Computed values

C6H3I2NO3 [P-1] by PBEsol (remark: doubtful: it includes the strain energy of another functional's geometry) => formation energy -0.2 eV atom⁻¹